Zr3VRu4 (Im-3m) by HISS → magnetization M 0.26 μB/atom
Mo2RhAl9 (P312) by HSE06 → calculated bandgap energy 0.00 eV
Mg2CdPd3Zn2 (Immm) by r2SCAN+rVV10 → volume per atom 15.4 Å^3/atom
PdNi2Ga (P4/mmm) by r2SCAN → unit-cell parameter a 3.649 Å, c-axis lattice parameter 3.711 Å, mass per unit volume 9.864 g/cc, mean nearest-neighbour (NN) spacing 2.580 Å